DFT results

| crystal | case | method | remark | 0/-1 CTL referenced to the 4H-SiC VBM [eV] |
|---|---|---|---|---|
| O interstitial at SiO2/4H-SiC interfaces on the two polar faces | SiO2/4H-SiC interface 1 (Si face, (0001)), 4.6 Å into the 4H-SiC, bonded to 1 C and 1 Si for q = 0, to 3 Si for q = -2 | TASK | one site in one model; one charge is only metastable; a charge may be bound only by the small cell; the same calculation in HSE06 missed its lab check | 3.30 |